Calculated properties

When SrBaTe2 (#166) is calculated with DFT-PBEsol, the volume per atom is 38.9 Å3/atom.
We ran DFT-PBEsol on C5Ge4Si3 (#156) and found that its volume per atom is 12.6 Å3/atom.
When ZrTi (#139) is calculated with r2SCAN+SOC, the volume per atom is 20.1 Å3/atom.
When Ti4N3O (Cmmm) is calculated with DFT-HSE06, the volume per atom is 9.4 Å3/atom.
When Ru4NbTaTi2 (#123) is calculated with rev-vdW-DF2, the volume per atom is 15.1 Å3/atom.
We ran r2SCAN+D3(BJ)-ATM on Pt2TiS2Se4 (#156) (-1% biaxial strain in the (0001) plane) and found that its volume per atom is 21.0 Å3/atom.
When Ga5PdLa (#123) is calculated with DFT-r2SCAN, the volume per atom is 19.9 Å3/atom.
When MoTiSi4C6 (#25) is calculated with MACE-MPA-0 (machine-learned potential), the volume per atom is 11.2 Å3/atom.
When Ta3P5 (Cmcm) is calculated with DFT-HSE06, the volume per atom is 17.4 Å3/atom.
When Pd3Bi (Pmmn) is calculated with r2SCAN+rVV10, the volume per atom is 17.0 Å3/atom.
When ZnHg2BeTe4 (#160) (+2.4% biaxial strain in the (10-10) plane) is calculated with DFT-r2SCAN, the volume per atom is 31.2 Å3/atom.
We ran LDA+SOC on MgCaSbH (#129) and found that its volume per atom is 19.4 Å3/atom.